Computed values

monoclinic HfO2 (space group P21/c), vanadium (V, which isn't a vacancy) on Hf's site, charge +2, spin 1/2, about C1 symmetry | HSE06 (remark: a lower, rearranged state exists) | total hafnium spin population -0.03 electrons | total oxygen spin population 1.05 electrons | total vanadium spin population -0.02 electrons
HfZrO4 (space group Pc), Rh on Hf's site, polar orthorhombic phase, Hf and Zr in alternate (001) planes, charge +1, spin 1, about C1 symmetry | DD-PBE0 on HSE06 geometries | total hafnium spin population 0.00 electrons | total oxygen spin population 0.91 electrons | total rhodium spin population 1.08 electrons | total zirconium spin population 0.01 electrons
hexagonal La2O3, hafnium-hafnium pair (Hf_La–Hf_La), charge -1, spin 1/2, about C1 symmetry | DD-PBE0 on HSE06 geometries (remark: this charge is never the stable one; the cell is far too small for this state) | total hafnium spin population 0.01 electrons | total lanthanum spin population 0.54 electrons | total oxygen spin population 0.46 electrons